Simulation summary

HISS gives oxygen vacancy near the a-HfO2/a-In3GaZn2O8 interface (1.4 Å into the amorphous HfO2 from interface 2, total charge +1, reaction: H in the O vacancy → the vacancy + H on a nearby anion) (remark: one path at one site in one model; not checked against measurements) a ΔE‡ (forward) of 1.43 eV, a reverse barrier of 1.03 eV and a reaction energy, ΔE of 0.40 eV.
r2SCAN on r2SCAN+rVV10 geometries gives an N atom (in C6H19N3OTa; bonded to 2 C and Ta; N-C 1.45 to 1.46 Å, N-Ta 2.00 Å) of the adsorbed product of the step O-Ta(NMe2)4* + H2O → O-Ta(NMe2)3(OH)* + HNMe2 (earlier: Ta(NMe2)5 binds at O-H and loses NMe2 as HNMe2) on α-cristobalite SiO2 (101) with silanol number αOH = 4.9 nm⁻² (single silanols) (coverage 0.61 per nm²) (remark: the product may have lower forms) a ground-state partial charge on N from Bader analysis of -1.24 e, a QTAIM charge of N in the presence of the core hole, including the hole's charge of -1.18 e and an adsorbate's uptake of Bader electrons in response to core ionisation (overstates the charge transfer) of 0.11.
ωB97X-D3(BJ) gives the abstraction reaction Si2H6 + H → SiH3SiH2 + H2 in the gas phase a d(H–H) of the new bond in the second product of 0.76 Å and a H–H Mayer bond order (newly formed bond, second product) of 1.00.
r²SCAN gives a neutral Ta vacancy in TaC [Fm-3m] (removed Ta referred to the pure element) (remark: not checked against measurements) a formation enthalpy of 3.35 eV.